Calculated properties

SrIrZnGa2 (No. 123) | r2SCAN | interband ε2 (0.5 eV) 3.9 | interband ε2 (0.75 eV) 4.7 | interband ε2 (1 eV) 6.1 | interband ε2 (1.25 eV) 7.0 | interband ε2 (1.5 eV) 8.2 | interband ε2 (2 eV) 10
Hf2TiAs3 (No. 164) | r2SCAN | field gradient Vzz (Hf) 0.85 ×10²¹ V/m² | field gradient's asymmetry (Hf) 0.22 | quadrupole coupling size (Hf) 69.5 MHz | highest NQR line (Hf) 14.8 MHz | field gradient Vzz (Ti) -1.01 ×10²¹ V/m² | field gradient's asymmetry (Ti) 0.83
Ca2MoF8 (No. 12) | r2SCAN+U | field gradient Vzz (Ca) 2.17 ×10²¹ V/m² | field gradient's asymmetry (Ca) 0.26 | quadrupole coupling size (Ca) 2.14 MHz | highest NQR line (Ca) 0.455 MHz | field gradient Vzz (Mo) -12.5 ×10²¹ V/m² | field gradient's asymmetry (Mo) 0.82
Bi2OF4 (No. 15) | r2SCAN | volume 14.1 Å³/atom